r²SCAN run on NaGeSbO5 (C2/c) finished: shear modulus G = 53.1 GPa, elastic modulus = 136 GPa, Poisson coefficient = 0.28, theoretical density = 5.00 g/cc, bulk modulus B = 98.2 GPa, universal elastic anisotropy index = 2.1
r²SCAN run on Ag₂MgSc (Fm3̄m, cubic) finished: shear modulus G = 32.0 GPa, elastic modulus = 84.9 GPa, Poisson coefficient = 0.33, theoretical density = 6.26 g/cc, bulk modulus B = 80.9 GPa, universal elastic anisotropy index = 1.3
r²SCAN+rVV10 run on C₂H₈Cl₂N₄NiS₂ (Cc, monoclinic) finished: shear modulus G = 7.2 GPa, elastic modulus = 18.8 GPa, Poisson coefficient = 0.31, theoretical density = 2.00 g/cc, bulk modulus B = 14.6 GPa, universal elastic anisotropy index = 1.1
r²SCAN run on Ni₁₀ScY (Pmmm, orthorhombic) finished: shear modulus G = 81.7 GPa, elastic modulus = 211 GPa, Poisson coefficient = 0.29, theoretical density = 7.75 g/cc, bulk modulus B = 170 GPa, universal elastic anisotropy index = 0.12
r²SCAN run on KLiTmF5 (P21/c) finished: shear modulus G = 30.7 GPa, elastic modulus = 78.9 GPa, Poisson coefficient = 0.28, theoretical density = 4.92 g/cc, bulk modulus B = 59.4 GPa, universal elastic anisotropy index = 0.30
r²SCAN run on SrCaMg2 (P4/mmm) finished: shear modulus G = 14.2 GPa, elastic modulus = 35.4 GPa, Poisson coefficient = 0.25, theoretical density = 2.14 g/cc, bulk modulus B = 23.3 GPa, universal elastic anisotropy index = 2.3
r²SCAN+U run on NiMg₃O₄ (Cmmm, orthorhombic) finished: shear modulus G = 129 GPa, elastic modulus = 311 GPa, Poisson coefficient = 0.21, theoretical density = 4.39 g/cc, bulk modulus B = 178 GPa, universal elastic anisotropy index = 0.05
r²SCAN run on IrBi₂AgO₈ (Cmmm, orthorhombic) finished: shear modulus G = 47.0 GPa, elastic modulus = 126 GPa, Poisson coefficient = 0.34, theoretical density = 8.82 g/cc, bulk modulus B = 128 GPa, universal elastic anisotropy index = 3.5